Calculated properties

| compound | symmetry | case | method | remark | result |
|---|---|---|---|---|---|
| ordered Mg0.25Zn0.75S0.25Se0.75 | Cm, No. 8 | neutral magnesium-on-zinc antisite (site 1 of 3), cell size N_atoms = 32 | r2SCAN+SOC | - | calculated max. energy gap near EF 2.299 eV; calculated electronic gap between occupied and empty levels 2.299 eV |
| Ti2Al | P63/mmc, No. 194 | - | HSE | - | density of states N(E) averaged over approximately EF ± 0.4 eV 0.725 states/eV per atom |
| ordered Mg0.4Cd0.4Zn0.2S | Cm, No. 8 | - | SevenNet-l3i5 (machine-learned potential) | without LO-TO splitting | ω_max(Γ) 339 cm^-1 |
| BaCaO2 | P4/mmm | - | TM | - | calculated E_gap 1.98 eV |
| Ba2SrCl6 | Immm, No. 71 | (100) slab, 10.1 Å thick film | HISS | - | IP 7.65 eV |
| CuCoNiS4 | Imma, No. 74 | - | r²SCAN | - | cell parameter a 6.675 angstrom; b 6.743 angstrom; unit-cell edge length c 9.459 angstrom |
| CdI2-type vanadium(II) bromide | P-3m1, No. 164 | two-dimensional (2D) nanosheet, 1 ML | MS0 | not the ground state | magnetic moment per atom 1.00 μ_B/atom |
| ordered Hg0.2Zn0.8S0.6Te0.4 | Cm, No. 8 | (010) slab, 6.1 Å thick film | optPBE-vdW | - | IP 5.74 eV |